Simulation summary

[r2SCAN+rVV10] Hg2PCl2 (C2/m, #12): electron occupation of the 5d subshell per mercury atom = 9.9, centre of gravity of the occupied Hg 5d states with respect to the top of the valence band = -6.08 eV, electron occupation of the 3p subshell per phosphorus atom = 3.8, electron occupation of the 3p subshell per chlorine atom = 5.7, centre of gravity of the occupied Cl 3p states with respect to the top of the valence band = -1.93 eV
[r2SCAN meta-GGA] ordered EuCd0.5Zn0.5 (P4/mmm, #123): electron occupation of the 3d subshell per zinc atom = 10, occupied Zn 3d band centre relative to EF = -7.13 eV
[r2SCAN meta-GGA] Li2Sr2Ge3 (lithium strontium germanide) (Cmcm, #63): electron occupation of the 4s subshell per germanium atom = 1.6, occupied Ge 4s band centre relative to EF = -7.78 eV, electron occupation of the 4p subshell per germanium atom = 3.6, occupied Ge 4p band centre relative to EF = -1.58 eV
[r2SCAN meta-GGA] ordered Sc3SbTe0.5Se1.5 (C2/m, #12): electron occupation of the 3d subshell per scandium atom = 1.9, occupied Sc 3d band centre relative to EF = -2.94 eV, electron occupation of the 5s subshell per antimony atom = 1.6, occupied Sb 5s band centre relative to EF = -10.03 eV, electron occupation of the 5p subshell per antimony atom = 4.0, occupied Sb 5p band centre relative to EF = -3.04 eV
[r2SCAN meta-GGA] BaWO4 (P21/m): electron occupation of the 5p subshell per barium atom = 5.9, centre of gravity of the occupied Ba 5p states with respect to the top of the valence band = -10.41 eV, electron occupation of the 5d subshell per tungsten atom = 3.1, centre of gravity of the occupied W 5d states with respect to the top of the valence band = -4.36 eV, electron occupation of the 2p subshell per oxygen atom = 4.9, centre of gravity of the occupied O 2p states with respect to the top of the valence band = -2.54 eV
[r2SCAN+rVV10] WMo2Te4Se2 (P3m1): electron occupation of the 5p subshell per tellurium atom = 4.1, centre of gravity of the occupied Te 5p states with respect to the top of the valence band = -3.23 eV, electron occupation of the 4p subshell per selenium atom = 4.2, centre of gravity of the occupied Se 4p states with respect to the top of the valence band = -3.81 eV
[r2SCAN meta-GGA] La2CrIr3As4 (lanthanum chromium iridium arsenide) (P-4m2, #115): electron occupation of the 5d subshell per lanthanum atom = 2.2, occupied La 5d band centre relative to EF = -2.92 eV, electron occupation of the 4f subshell per lanthanum atom = 0.2, occupied La 4f band centre relative to EF = -1.84 eV, electron occupation of the 3d subshell per chromium atom = 5.0, occupied Cr 3d band centre relative to EF = -2.28 eV
[r2SCAN meta-GGA] intermetallic Fe3Ni2 (R-3m, #166): electron occupation of the 3d subshell per iron atom = 6.7, occupied Fe 3d band centre relative to EF = -2.89 eV, electron occupation of the 3d subshell per nickel atom = 8.8, occupied Ni 3d band centre relative to EF = -2.36 eV
[r2SCAN meta-GGA] intermetallic RhPt3In2 (Pmc21, #26): electron occupation of the 5p subshell per indium atom = 2.1, occupied In 5p band centre relative to EF = -4.41 eV
[r2SCAN meta-GGA] intermetallic GdYPt2Ga4 (Amm2, #38): electron occupation of the 5d subshell per platinum atom = 8.9, occupied Pt 5d band centre relative to EF = -3.68 eV, electron occupation of the 4s subshell per gallium atom = 1.1, occupied Ga 4s band centre relative to EF = -6.80 eV, electron occupation of the 4p subshell per gallium atom = 2.2, occupied Ga 4p band centre relative to EF = -3.15 eV
[r2SCAN meta-GGA] intermetallic La8Co2Pt3 (C2/m, #12): electron occupation of the 5d subshell per platinum atom = 8.9, occupied Pt 5d band centre relative to EF = -3.81 eV
[r2SCAN+rVV10] HgGaSCl (P3m1): electron occupation of the 5d subshell per mercury atom = 10, centre of gravity of the occupied Hg 5d states with respect to the top of the valence band = -5.10 eV, electron occupation of the 4s subshell per gallium atom = 0.9, centre of gravity of the occupied Ga 4s states with respect to the top of the valence band = -8.99 eV, electron occupation of the 4p subshell per gallium atom = 1.6, electron occupation of the 3p subshell per sulfur atom = 4.5
[r2SCAN+rVV10] K3CdBr5 (potassium cadmium bromide) (I4/mcm, #140): electron occupation of the 3p subshell per potassium atom = 6.0, centre of gravity of the occupied K 3p states with respect to the top of the valence band = -12.57 eV, electron occupation of the 4d subshell per cadmium atom = 10, centre of gravity of the occupied Cd 4d states with respect to the top of the valence band = -7.75 eV, electron occupation of the 4p subshell per bromine atom = 5.7, centre of gravity of the occupied Br 4p states with respect to the top of the valence band = -1.60 eV
[r2SCAN meta-GGA] intermetallic MgAu2Sn (Pm, #6): electron occupation of the 5d subshell per gold atom = 9.7, occupied Au 5d band centre relative to EF = -5.07 eV, electron occupation of the 5s subshell per tin atom = 1.7, occupied Sn 5s band centre relative to EF = -7.31 eV, electron occupation of the 5p subshell per tin atom = 2.9, occupied Sn 5p band centre relative to EF = -3.82 eV
[r2SCAN meta-GGA] intermetallic Y4PtGa12 (Im-3m, #229): electron occupation of the 4d subshell per yttrium atom = 2.3, occupied Y 4d band centre relative to EF = -2.78 eV, electron occupation of the 5d subshell per platinum atom = 8.9, occupied Pt 5d band centre relative to EF = -4.09 eV, electron occupation of the 4s subshell per gallium atom = 1.1, occupied Ga 4s band centre relative to EF = -6.50 eV
[r2SCAN+U] Cu3As4O6F6 (I23, #197): electron occupation of the 2p subshell per oxygen atom = 5.0, centre of gravity of the occupied O 2p states with respect to the top of the valence band = -4.04 eV, electron occupation of the 2p subshell per fluorine atom = 5.7, centre of gravity of the occupied F 2p states with respect to the top of the valence band = -2.73 eV